Computed values

an isolated system of one neutral potassium atom and one neutral rhenium atom (lowest electronic state found, relative to the separate atoms) was studied in scalar-relativistic Hartree-Fock (remark: not checked against measurements), where its V(r = 0.3 Å) equals 8186.8 eV, its V(r = 0.35 Å) equals 5475.6 eV, its V(r = 0.4 Å) equals 3772.7 eV, its V(r = 0.45 Å) equals 2648.6 eV, its V(r = 0.5 Å) equals 1904.0 eV and its V(r = 0.6 Å) equals 1056.5 eV.
an isolated system of one neutral osmium atom and one neutral platinum atom (lowest electronic state found, relative to the separate atoms) was studied in scalar-relativistic PBE0 (remark: not checked against measurements; lacks spin-orbit coupling, which matters here), where its V(r = 1.1 Å) equals 188.4 eV, its V(r = 1.2 Å) equals 114.8 eV, its V(r = 1.3 Å) equals 69.28 eV, its V(r = 1.4 Å) equals 41.24 eV, its V(r = 1.5 Å) equals 23.97 eV and its V(r = 1.6 Å) equals 13.36 eV.
Within scalar-relativistic Hartree-Fock, an isolated system of one neutral silicon atom and one neutral hafnium atom (lowest electronic state found, relative to the separate atoms) (remark: not checked against measurements) is found to have a V(r = 0.25 Å) of 9480.5 eV, a V(r = 0.3 Å) of 6004.7 eV, a V(r = 0.35 Å) of 4005.1 eV, a V(r = 0.4 Å) of 2785.1 eV, a V(r = 0.45 Å) of 1988.1 eV and a V(r = 0.5 Å) of 1438.1 eV.
an isolated system of one neutral lutetium atom and one neutral osmium atom (lowest electronic state found, relative to the separate atoms) was studied in scalar-relativistic Hartree-Fock (remark: not checked against measurements), where its V(r = 1 Å) equals 263.7 eV.
an isolated system of one neutral aluminum atom and one neutral rubidium atom (lowest electronic state found, relative to the separate atoms) was studied in scalar-relativistic ωB97M-V (remark: not checked against measurements), where its V(r = 1.1 Å) equals 73.96 eV, its V(r = 1.2 Å) equals 51.84 eV, its V(r = 1.3 Å) equals 36.24 eV, its V(r = 1.4 Å) equals 25.41 eV, its V(r = 1.5 Å) equals 17.97 eV and its V(r = 1.6 Å) equals 12.85 eV.
an isolated pair of neutral Sc and Ti atoms (lowest electronic state found, relative to the separate atoms) was studied in scalar-relativistic CCSD(T) (remark: not checked against measurements), where its V(r = 0.7 Å) equals 308.0 eV, its V(r = 0.8 Å) equals 180.3 eV, its V(r = 0.9 Å) equals 114.1 eV, its V(r = 1 Å) equals 73.57 eV, its V(r = 1.1 Å) equals 47.23 eV and its V(r = 1.2 Å) equals 30.19 eV.
an isolated system of one neutral fluorine atom and one neutral iodine atom (lowest electronic state found, relative to the separate atoms) was studied in scalar-relativistic LDA (remark: not checked against measurements), where its V(r = 1.1 Å) equals 41.17 eV, its V(r = 1.2 Å) equals 22.25 eV, its V(r = 1.3 Å) equals 10.83 eV, its V(r = 1.4 Å) equals 3.996 eV, its V(r = 1.5 Å) equals -0.027 eV and its V(r = 1.6 Å) equals -2.323 eV.
Within scalar-relativistic PBE0, an isolated pair of neutral Se and Zr atoms (lowest electronic state found, relative to the separate atoms) (remark: not checked against measurements) is found to have a V(r = 1.3 Å) of 47.50 eV, a V(r = 1.4 Å) of 30.70 eV, a V(r = 1.5 Å) of 18.73 eV, a V(r = 1.6 Å) of 10.30 eV, a V(r = 1.8 Å) of 0.652 eV and a V(r = 2 Å) of -3.531 eV.